Simulation summary

V_O defect in the interface region of a-La₂O₃ on a-SiO₂, 1.5 Å into the amorphous La2O3 from interface 2, total charge +1, reaction: H in the O vacancy → the vacancy + H on a nearby anion
functional: HSE06 + transition-state theory with a kT/h prefactor
remark: one path at one site in one model; a lower spin state wasn't relaxed; not checked against measurements
log10 of the zero-point-corrected forward rate per second (at 125 °C): -19.9
log10 of the zero-point-corrected forward rate per second (at 400 °C): -6.3
log10 of the zero-point-corrected reverse rate per second (at 125 °C): 7.6
log10 of the zero-point-corrected reverse rate per second (at 400 °C): 10.0

adsorbed MoBr on the Si-terminated (110) surface of Mo₃Si at a preadsorbed Si coverage of 17.7 atoms nm⁻², cell cross-section 1.35 nm^2
functional: RPBE//rev-vdW-DF2
remark: the same calculation in rev-vdW-DF2 missed its lab check on clean surfaces; the surface itself rearranges; an adsorbed state may be short-lived; the search may have missed a lower arrangement of the layer
formation energy (against Mo(s), HBr(g) and H2(g)): -1.10 eV
change in adsorption energy from the clean surface (positive if weaker): -0.34 eV

initially clean monoclinic WO₃(001) with 2.8 O per nm² each replaced by 2 Br, reaction O(surface) + Br2(g) → 2 Br(surface) + 1/2 O2(g), 1.08 nm^2 surface supercell
functional: RPBE//r2SCAN+rVV10
remark: not checked against measurements
mean reaction energy (from zero up to this coverage): 1.76 eV

TiTaN2 [I41/amd], Na on Ti's site, an ordered alloy
functional: optB86b-vdW on r2SCAN geometries
remark: not checked against measurements
solution energy (against bulk Na and bulk Ti): 1.96 eV

4H-carborundum, fluorine interstitial paired with an aluminum substitutional on silicon, h configuration on the Si sublattice, M(q = -1) = 1 μ_B, M(q = -2) = 0 μ_B
functional: r²SCAN
remark: one charge is never the lowest (negative U); the pair isn't bound at some charges; such energies were too low in their lab check
vertical emission energy if radiative (electron capture at charge -1): 0.84 eV
vertical photoionization energy (hole release from charge -1): 1.77 eV

cubic zinc-blende ZnS with 41.7% of the cations substituted by Cd, zero pressure, one Zn₂₈Cd₂₀S₄₈ SQS
functional: r2SCAN+rVV10
mean Bader charge of Zn: 0.97 e
mean Bader charge of Cd: 0.93 e
mean Bader charge of S: -0.95 e

regular Sn-O bond near the interface of amorphous SiO2 on rutile SnO2(101), 0.8 Å into the rutile SnO2 from interface 1, total charge 0, reaction: Sn-O + H2 → Sn-H + H-O
functional: HSE
remark: one path at one site in one model; the bonds that change differ from those named; not checked against measurements
forward barrier: 0.66 eV
reverse barrier: 1.64 eV
reaction energy (final less initial state): -0.98 eV

β-Si3N4(0001) with 6.0 NH2 and 6.0 NH per nm², band of the antisymmetric N-H stretch of weakly hydrogen-bonded NH2 bonded to Si (6 modes per cell) at the reacting site before the step N-H* + HfBr4 → N-HfBr3* + HBr, 1.5 nm² cell
functional: GGA-PBEsol
remark: such values missed their lab check in r2SCAN+rVV10
harmonic wavenumber (intensity-weighted mean): 3509 cm-1